Computed values

Compound & Symmetry & Case & Method & Remark & Overall reaction energy, normalized per atom removed [eV] \\
\hline
HfF4(100) & - & reaction Hf* + 4 F* + 2 Zn(C2H5)2(g) → Hf vacancy + HfF2(C2H5)2(g) + 2 ZnF(C2H5)(g) at a top Hf atom (originally bonded to 6 F), periodic surface cell, 1.52 nm² in area & HSE06-D3(BJ)//r2SCAN+rVV10 & r2SCAN+rVV10 missed its lab check on which materials etch & 5.41 \\
adsorbate-free β-Ga2O3(010) & - & reaction Ga* + 3 CH3COOH(g) → Ga vacancy holding 3 H + Ga(CH3COO)3(g) at a top Ga atom (originally bonded to 3 O), periodic surface cell, 1.37 nm² in area & ωB97M-V//r2SCAN+rVV10 & r2SCAN+rVV10 missed its lab check on which materials etch; the surface is metastable, as it has a lower form & -3.51 \\
fluorinated (111) surface of cubic bixbyite In2O3, 3.4 F atoms/nm² & - & reaction In* + 3 F* + 3 HCOOH(g) → In vacancy + In(HCOO)3(g) + 3 HF(g) at a top In atom (originally bonded to 3 O and 3 F), periodic surface cell, 1.78 nm² in area & rev-vdW-DF2//r2SCAN+rVV10 & r2SCAN+rVV10 missed its lab check on which materials etch & 4.25 \\
ZnO (bulk) & P63mc & etch reaction ZnO(s) + 2 Hacac(g) → Zn(acac)2(g) + H2O(g) & r2SCAN+rVV10 & - & 0.34 \\
α-AlF3(01-12) with one added AlF3 unit & - & reaction Al* + 3 F* + 2 HI(g) → AlFI2(g) + 2 HF(g) at the added Al atom (originally bonded to 5 F), 1.92 nm² cell & r2SCAN+rVV10 & this method missed its lab check on which materials etch & 4.15 \\
GaF3 (amorphous) & - & reaction Ga* + 3 F* + 2 CH4(g) → Ga vacancy + GaF(CH3)2(g) + 2 HF(g) at a top Ga atom (originally bonded to 5 F), periodic surface cell, 1.39 nm² in area & r2SCAN+rVV10 & this method missed its lab check on which materials etch; one site of one small amorphous model & 4.73 \\
HfF4(100) carrying one additional HfF4 formula unit & - & reaction Hf* + 4 F* + Sn(acac)2(g) → HfF3(acac)(g) + SnF(acac)(g) at the added Hf atom (originally bonded to 6 F), periodic surface cell, 1.52 nm² in area & HSE06-D3(BJ)//r2SCAN+rVV10 & r2SCAN+rVV10 missed its lab check on which materials etch & 1.17 \\
YF3(010) & - & reaction Y* + 3 F* + 2 HCl(g) → Y vacancy + YFCl2(g) + 2 HF(g) at a top Y atom (originally bonded to 8 F), periodic surface cell, 1.66 nm² in area & rev-vdW-DF2//r2SCAN+rVV10 & r2SCAN+rVV10 missed its lab check on which materials etch & 5.77 \\
Cu2O (bulk) & Pn-3m & etch reaction 1/2 Cu2O(s) + Htfac(g) → Cu(tfac)(g) + 0.5 H2O(g) (tfac = trifluoroacetylacetonate) & r2SCAN+rVV10 & - & 1.96 \\
β-ZrF4(-111) & - & reaction Zr* + 4 F* + 2 CH4(g) → Zr vacancy + ZrF2(CH3)2(g) + 2 HF(g) at a top Zr atom (originally bonded to 6 F), 1.80 nm² cell & r2SCAN+rVV10 & this method missed its lab check on which materials etch & 7.62 \\
Al2O3 (bulk) & R-3c & etch reaction 1/2 Al2O3(s) + 3 H(Me2amd)(g) → Al(Me2amd)3(g) + 1.5 H2O(g) (Me2amd = N,N'-dimethylacetamidinate) & RPBE//r2SCAN+rVV10 & only r2SCAN+rVV10 has a lab check's verdict & 1.40 \\
bulk MgCl2 & R-3m & etch reaction MgCl2(s) + 2 Hacac(g) → Mg(acac)2(g) + 2 HCl(g) & RPBE//r2SCAN+rVV10 & only r2SCAN+rVV10 has a lab check's verdict & 0.66 \\
LaF3 (bulk) & P-3c1 & etch reaction LaF3(s) + HBr(g) → LaF2Br(g) + HF(g) & RPBE//r2SCAN+rVV10 & only r2SCAN+rVV10 has a lab check's verdict & 2.37 \\
Cl-covered monoclinic HfO2(-111), 9.2 Cl atoms/nm² & - & reaction Hf* + 4 Cl* + 3 CH4(g) → Hf vacancy + HfCl(CH3)3(g) + 3 HCl(g) at a top Hf atom (originally bonded to 4 O and 3 Cl), periodic surface cell, 1.31 nm² in area & ωB97M-V//r2SCAN+rVV10 & r2SCAN+rVV10 missed its lab check on which materials etch; includes the strain of a crowded layer; may include a rearrangement of the surface & 8.22 \\
NiCl2 (bulk) & R-3m & etch reaction NiCl2(s) + 2 N2H4(g) → NiCl2(N2H4)2(g) & HSE06-D3(BJ)//r2SCAN+rVV10 & only r2SCAN+rVV10 has a lab check's verdict; another spin state is close in energy & 0.08 \\
InF3(01-12) & - & reaction In* + 3 F* + Zn(C2H5)2(g) → In vacancy + InF2(C2H5)(g) + ZnF(C2H5)(g) at a top In atom (originally bonded to 6 F), periodic surface cell, 1.17 nm² in area & HSE06-D3(BJ)//r2SCAN+rVV10 & r2SCAN+rVV10 missed its lab check on which materials etch & 3.98 \\